DFT results

| Formula | Symmetry | Case | Method | Remark | Result |
|---|---|---|---|---|---|
| Fe2Al3Si | Fd-3m | Co at the Si position, sublattice concentration 1/4 | r²SCAN | doubtful | lattice constant a 10.76 Å; mean distance from the doped site to its 12 nearest neighbours 2.538 Å; change in volume per atom 2.609 % |
| TiPt2 | Immm | (010) face, d_slab = 11.3 Å | r²SCAN | - | surface energy 2.69 J/m² |
| V6IrGa | Pm-3 | Ge substituting for Ga, 1 in 4 | r2SCAN+rVV10 | - | density of states within about 0.4 eV of the Fermi level 0.895 states/eV per atom |
| Pb8Sn2S8TeSe | Amm2 | - | HSE06 | - | volume 28.0 Å³ per atom |